First-principles data

crystal & space group & case & measured & theory & remark & result \\
\hline
CsAgH$_4$N$_2$ & Pm & - & - & PBEsol & without LO-TO splitting & highest optical phonon frequency at Γ 3289 1/cm \\
La$_2$Fe$_2$Al$_2$C & C2/m & - & - & r2SCAN & - & volume 19 A^3/atom \\
ordered HgBr$_{1.5}$I$_{0.5}$ & Cm & at p = 0.5 GPa & - & HSE06+D3 & - & calculated bandgap energy 2.9 eV \\
PdNi$_2$Ga & P4/mmm & - & - & r2SCAN & - & calculated density 9.864 g/cm³; nearest-neighbor distance averaged over all atoms 2.580 Å; lattice parameter a 3.649 Å; unit-cell edge length c 3.711 Å; avg. NN distance at the Pd site (12 neighbors) 2.595 Å \\
ordered MnCd$_{0.5}$Zn$_{0.5}$O$_2$ & I-42m & - & - & HSE06 & not the ground state & net spin moment 1.2 μ_B/atom \\
ZnSe & - & uniaxially strained by +3% along [001], zero transverse strain & - & LDA & - & strain energy 5.660 meV/atom; stress along the uniaxial loading direction (positive for tension) 2.789 GPa \\
CdHgSe2 & P4/mmm & - & - & HSEsol & - & lowest optical-branch frequency at the BZ center (negative for an imaginary mode) 40.46 1/cm \\
Cs2RbNi3H9 & R-3m & - & - & MACE-MPA-0 (machine-learned potential) & - & lowest optical-branch frequency at the BZ center (negative for an imaginary mode) -601.4 1/cm \\
LaZn$_2$AlGe & Imm2 & - & - & PET-MAD-S 1.6 (machine-learned potential) & - & bulk modulus B 77 GPa \\
δ-AuSn & P63/mmc & +2.4% biaxial strain in the (0001) plane & unstrained AuSn (B8_1, P63/mmc): band gap 0 eV (a metal, no gap) & HSE06 & - & calculated bandgap energy 0.0 eV \\
AgPS & Pnma & at p = 1.5 GPa & - & r2SCAN & - & calculated minimum vertical band gap 0.528 eV \\
Au$_2$InZn$_3$ & P-4m2 & - & - & optB88-vdW & - & formation energy per atom -0.2 eV per atom \\